Simulation summary

[r²SCAN-D4/SMD//B3LYP-D4] aqueous cleavage of the Si-H bond of Si(SiH3)(PH2)(OH)-H (a cluster model of silicon with phosphorus) by F⁻, explicit solvation by 3 further H2O, 1 mol dm⁻³ etchant, by an associative mechanism (remark: this method missed its lab check; no saddle was found, so a constrained structure stands in for it): free energy of the second transition state (Si–H bond breaking) relative to the isolated reactants at 25 °C = 71.4 kJ mol⁻¹
[DLPNO-CCSD(T)/CBS//B3LYP-D4 plus ωB97M-V/SMD solvation] Si(NH2)3-N(SiH3)2 + H2O reaction in aqueous solution (Si–N cleavage, silicon nitride cluster model), associative route in pure H₂O, 3 explicit waters in addition to the reactants (remark: this method missed its lab check; in ωB97M-V/SMD it lies below a neighboring minimum, so is no barrier from that side): Gibbs free energy of the second transition state (H transfer) relative to the separated reactants at 25 °C = 60.9 kJ mol⁻¹
[DLPNO-CCSD(T)/CBS//B3LYP-D4 plus ωB97M-V/SMD solvation] aqueous-phase Si–O bond scission in the SiO2 cluster model SiF3-OSiH3 by HF in the presence of HCl, 3 extra explicit H2O, [preassociated etchant] = 1 M, associative mechanism (remark: this method missed its lab check; in ωB97M-V/SMD it lies below a neighboring minimum, so is no barrier from that side): Gibbs free energy of the second transition state (H transfer) relative to the separated reactants at 25 °C = 34.1 kJ mol⁻¹, ΔG(isolated reactants → TS3) at 25 °C with the Si-O bond forming in TS3 = 31.2 kJ mol⁻¹
[PBE0-D3(BJ)/SMD//B3LYP-D4] SiON wet-etch step in which H3PO4 cleaves the Si-O bond of the model cluster Si(NH2)(OH)2-OSiH3 in water, explicit solvation by 3 further H2O, 1 mol dm⁻³ etchant, by an associative mechanism (remark: this method missed its lab check; in ωB97M-V/SMD it lies below a neighboring minimum, so is no barrier from that side): Gibbs free energy of the second transition state (H transfer) relative to the separated reactants at 25 °C = 16.5 kJ mol⁻¹
[LC-ωPBE-D3(BJ)/SMD//B3LYP-D4] the aqueous cleavage of the Si-C bond of Si(OH)3-CH3 (a cluster model of a low-k organosilicate) by acid hydrolysis with H3O⁺, 3 further explicit waters, etchant at 1 mol/L, dissociative path (remark: this method missed its lab check; no saddle was found, so a constrained structure stands in for it; probably too high, as the hydronium must stay beside the bond): G_rel(TS2) at 25 °C (Si–O bond making, isolated reactants = 0) = 153.4 kJ mol⁻¹
[LC-ωPBE-D3(BJ)/SMD//B3LYP-D4] the aqueous cleavage of the Si-N bond of Si(NH2)(OH)2-N(SiH3)2 (a cluster model of silicon nitride) by HF, 3 further explicit waters, etchant at 1 mol/L, associative path (remark: this method missed its lab check; in ωB97M-V/SMD it lies below a neighboring minimum, so is no barrier from that side): Gibbs free energy of the second transition state (H transfer) relative to the separated reactants at 25 °C = 37.3 kJ mol⁻¹, free energy of the third transition state (2 hydrogen transfers) relative to the isolated reactants at 25 °C = 41.3 kJ mol⁻¹
[PBE0-D3(BJ)/SMD//B3LYP-D4] Si–Cl bond-breaking reaction in water between HF and the Si(SiH3)3–Cl cluster model of halogen-etched Si, explicit solvation by 3 further H2O, 1 mol dm⁻³ etchant, by an associative mechanism (remark: this method missed its lab check; no saddle was found, so a constrained structure stands in for it): free energy of the second transition state (Si–Cl bond breaking) relative to the isolated reactants at 25 °C = 69.2 kJ mol⁻¹
[PBE0-D3(BJ)/SMD//B3LYP-D4] the aqueous cleavage of the Si-Ge bond of Si(GeH3)3-GeH3 (a cluster model of SiGe) by HF, 3 further explicit waters, etchant at 1 mol/L, associative path (remark: this method missed its lab check; no saddle was found, so a constrained structure stands in for it): free energy of the second transition state (Si–Ge bond breaking) relative to the isolated reactants at 25 °C = 131.9 kJ mol⁻¹
[ωB97M-V/SMD//B3LYP-D4] reaction in which H3PO4 cleaves the Zr–N bond of Zr(OH)3-NHZr(OH)3, a model fragment of an oxidised zirconium nitride surface, in an aqueous medium, 3 extra explicit H2O, [etchant] = 1 M, incoming ligand coordinates to the metal first (remark: this method missed its lab check; no saddle was found, so a constrained structure stands in for it; includes the metal's uptake of water; the metal may hold too few waters; forms with a further bridge, which can be much lower, were left out): free energy of the second transition state (Zr–N bond breaking) relative to the isolated reactants at 25 °C = -131.7 kJ mol⁻¹
[ωB97M-V/SMD//B3LYP-D4] aqueous-phase reaction SiH2(OH)-Si(GeH3)3 + F⁻ (Si–Si cleavage, SiGe cluster model), explicit solvation by 3 further H2O, 1 mol dm⁻³ etchant, by an associative mechanism (remark: this method missed its lab check; in ωB97M-V/SMD it lies below a neighboring minimum, so is no barrier from that side): ΔG(TS2, Si–Si cleavage) vs. separated reactants at 25 °C = 26.5 kJ mol⁻¹
[ωB97M-V/C-PCM//B3LYP-D4] SiGe cluster model GeH(SiH3)F-H undergoing Ge-H oxidation by H2O2 in water, 3 more waters included explicitly, 1 mol dm⁻³ etchant, oxidation proceeds stepwise (remark: this method missed its lab check; probably too high, as this functional overestimates saddles with a long O-O bond): relative Gibbs energy of TS2 at 25 °C (forming H–O, breaking Ge–H and O–O, separated reactants = 0) = 141.8 kJ mol⁻¹
[ωB97M-V/C-PCM//B3LYP-D4] the aqueous cleavage of the Si-Br bond of SiH2(SiH3)-Br (a cluster model of silicon after a halogen's etch) by water, 3 further explicit waters, in pure water, associative path (remark: this method missed its lab check; in ωB97M-V/SMD it lies below a neighboring minimum, so is no barrier from that side): G(TS2) − G(separated reactants) for Si–Br bond breaking with H transfer at 25 °C = 7.6 kJ mol⁻¹